Compound & Case & Theory & Remark & Result \\
\hline
clean Si(001)-(2×1) under −3.0% biaxial strain & reaction Si2H6(g) → Si2H5* + H* (dissociative adsorption) at the two atoms of one dimer (bare Si and bare Si), surface supercell of 2.22 nm² & rev-vdW-DF2//r2SCAN+rVV10 & not checked against measurements & adsorption energy before reaction (negative if bound) -0.60 eV; reaction energy (from the separated reactants to the product) -2.30 eV \\
amorphous SiO2 with 4.1 Si-CH3 per nm² & etch step (*O)2Si(CH3)2 + HCl(g) → (*O)SiCl(CH3)2 + *OH (HCl breaking the Si-O back bond), at the Si that starts bonded to O at 1.64, O at 1.65, C at 1.84 and C at 1.85 Å, whose 1.65 Å bond breaks, 1.45 nm² cell & HSE06-D3(BJ)//r2SCAN+rVV10 & not checked against measurements; one patch of a glass that a learned potential made; one site of one small amorphous model & adsorption energy before reaction (negative if bound) -0.33 eV; reaction energy (from the separated reactants to the product, at the best site found) -0.82 eV \\